Q: What does HSE06 give for N_i–Nb_Hf in monoclinic HfO2 (charge -1, spin 1/2, about C1 symmetry, nucleus: Hf with 7 O at 2.02 to 2.28 Å, 3.28 Å from the atom with the most spin) (remark: hardly checked against measurements for such a metal; this charge is never the stable one; the isotropic part lacks core polarization)?
A: The isotropic hyperfine coupling constant of ¹⁷⁷Hf is 7.10 MHz and the ¹⁷⁷Hf anisotropic hyperfine parameter b (A∥ = a + 2b) is 0.25 MHz.